Calculated properties

Q: What does r2SCAN-D4//PBE0-D3(BJ) give for the gas-phase reaction Mg(SiH3)2 → Mg(SiH3) + SiH3 (remark: not checked against measurements)?
A: The bond strength as the dissociation enthalpy at T = 298 K is 224.7 kJ/mol.

Q: What does PBE0-D3(BJ) give for the gas-phase reaction V(NiPr2)4 → V(NiPr2)3 + NiPr2 (remark: not checked against measurements)?
A: The bond strength as the dissociation enthalpy at T = 298 K is 189.8 kJ/mol and the ΔrS(298 K, 1 bar) is 249 J/(mol K).

Task: estimate the CCSD(T)//PBE0-D3(BJ) result for the gas-phase reaction TaCl4(NSi2H6) → TaCl4 + NSi2H6 (NSi2H6: disilylamido) (remark: not checked against measurements).
Answer: bond strength as the dissociation enthalpy at T = 298 K 384.3 kJ/mol

Q: What does PBE0-D3(BJ) give for the gas-phase reaction Cu(acac)(CNMe) → Cu(acac) + CNMe (CNMe: methyl isocyanide, acac: acetylacetonato) (remark: this method missed its lab check)?
A: The bond strength as the dissociation enthalpy at T = 298 K is 179.2 kJ/mol and the ΔrS(298 K, 1 bar) is 146 J/(mol K).

Q: What does r2SCAN-D4//PBE0-D3(BJ) give for the gas-phase reaction Fe(EtCp)2 → Fe(EtCp) + EtCp (remark: not checked against measurements; a ground state's spin is unsure)?
A: The bond strength as the dissociation enthalpy at T = 298 K is 447.4 kJ/mol.

Task: estimate the CCSD(T)//PBE0-D3(BJ) result for the gas-phase reaction SiH3(OSiMe3) → SiH3 + OSiMe3 (remark: not checked against measurements).
Answer: bond strength as the dissociation enthalpy at T = 298 K 539.4 kJ/mol

Task: estimate the ωB97M-V//PBE0-D3(BJ) result for the gas-phase reaction TiF4(NMe3) → TiF4 + NMe3 (remark: not checked against measurements).
Answer: bond strength as the dissociation enthalpy at T = 298 K 92.3 kJ/mol, reaction Gibbs free energy at 298 K and 1 bar 43 kJ/mol, reaction Gibbs free energy at 500 K and 1 bar 9 kJ/mol and reaction Gibbs free energy at 700 K and 1 bar -24 kJ/mol

Task: estimate the ωB97M-V//PBE0-D3(BJ) result for the gas-phase reaction SnMe3(vinyl) → SnMe3 + vinyl (remark: not checked against measurements).
Answer: bond strength as the dissociation enthalpy at T = 298 K 323.7 kJ/mol, reaction Gibbs free energy at 298 K and 1 bar 273 kJ/mol, reaction Gibbs free energy at 500 K and 1 bar 238 kJ/mol and reaction Gibbs free energy at 700 K and 1 bar 203 kJ/mol

Q: What does r2SCAN-D4//PBE0-D3(BJ) give for the gas-phase reaction Ti(MeCp)(OtBu)3 → Ti(MeCp)(OtBu)2 + OtBu (remark: not checked against measurements)?
A: The bond strength as the dissociation enthalpy at T = 298 K is 364.4 kJ/mol.

Task: estimate the CCSD(T)//PBE0-D3(BJ) result for the gas-phase reaction Pd(PF3)3 → Pd(PF3)2 + PF3 (remark: not checked against measurements).
Answer: bond strength as the dissociation enthalpy at T = 298 K 95.2 kJ/mol

Task: estimate the PBE0-D3(BJ) result for the gas-phase reaction WO2Et2 → WO2Et + Et.
Answer: bond strength as the dissociation enthalpy at T = 298 K 302.1 kJ/mol and ΔrS(298 K, 1 bar) 180 J/(mol K)

Q: What does PBE0-D3(BJ) give for the gas-phase reaction ZnMe(NHMe) → ZnMe + NHMe (remark: not checked against measurements)?
A: The bond strength as the dissociation enthalpy at T = 298 K is 300.2 kJ/mol and the ΔrS(298 K, 1 bar) is 141 J/(mol K).